First-principles data

Calculations on palladium substituting for magnesium in rock-salt magnesia (charge -1, spin 1/2, about D4h symmetry, nucleus: Mg with 6 O at 1.92 to 2.13 Å, 4.3 Å from the atom with the most spin, mean of 2 alike) with DD-PBE0 on HSE06 geometries (remark: the isotropic part lacks core polarization) yield a ²⁵Mg isotropic hyperfine coupling constant of 0.45 MHz and an axial component b of the ²⁵Mg hyperfine tensor (A∥ = A_iso + 2b) of -0.03 MHz.
Calculations on Mg on Hf's site next to interstitial H in HfO2 in Pca21 (charge 0, spin 1/2, about C1 symmetry, nucleus: Mg with 7 O at 2.05 to 2.41 Å and 1 H at 2.16 Å, part of the defect, 2.1 Å from the atom with the most spin) with r2SCAN on HSE06 geometries (remark: this charge is never the stable one; the electron may be partly the host's own; the isotropic part lacks core polarization) yield a ²⁵Mg isotropic hyperfine coupling constant of 2.77 MHz and an axial component b of the ²⁵Mg hyperfine tensor (A∥ = A_iso + 2b) of -0.17 MHz.
Calculations on the aluminum-magnesium pair (Al_Si–Mg_Si) in 4H-silicon carbide (4H polytype, charge -1, spin 1, on the hexagonal site of Si and the quasi-cubic site of Si, about Cs symmetry, nucleus: Mg with 4 C at 2.06 to 2.15 Å, part of the defect, 2.13 Å from the atom with the most spin) with HSE06 (remark: the isotropic part lacks core polarization) yield a ²⁵Mg isotropic hyperfine coupling constant of 5.37 MHz and an axial component b of the ²⁵Mg hyperfine tensor (A∥ = A_iso + 2b) of 1.80 MHz.